{"compound": "Zr at the coincidence interface of Mo(110) with TiN(001)", "system": "one solute atom per 0.84 nm², matched at 12:10 surface cells, rotated by 26.2°, TiN strained by -1.9% and -4.1%", "method": "r2SCAN", "remark": "not checked against measurements; an idealized interface, with no sites tried inside the TiN", "solute binding energy at the most stable site relative to a substitutional site in bulk Mo, negative if bound [eV]": -0.81}
{"compound": "bcc Mo Σ11 (113)[1-10] symmetric tilt grain boundary containing Mg", "system": "substitutional at the most open Mo site, one solute per 0.99 nm²", "method": "r2SCAN", "remark": "this method missed its lab check", "energy of the segregated solute minus that of the solute on a substitutional site in bulk Mo [eV]": -1.16}
{"compound": "Mn at the coincidence interface of Mo(110) with two sheets of graphene", "system": "one solute per 1.12 nm² of interface, 16:22 surface-cell match, rotation angle 6.2°, graphene under -0.1% and -2.6% in-plane strain", "method": "r2SCAN+rVV10", "remark": "not checked against measurements; an idealized interface, with no sites tried inside the graphene", "solute binding energy at the most stable site relative to a substitutional site in bulk Mo, negative if bound [eV]": -0.63}
{"compound": "hafnium at the coincidence-lattice interface between Mo(110) and bcc Ta(110)", "system": "solute on the most compressed Mo position, 1 solute per 0.63 nm² of interface area, 9:8 surface unit-cell matching, 19.5° relative rotation, Ta strains 1.1% and 1.1%", "method": "r2SCAN", "remark": "not checked against measurements; an idealized interface, with no sites tried inside the Ta; an atom of the conductor has entered the other material", "energy of the segregated solute minus that of the solute on a substitutional site in bulk Mo [eV]": 0.15}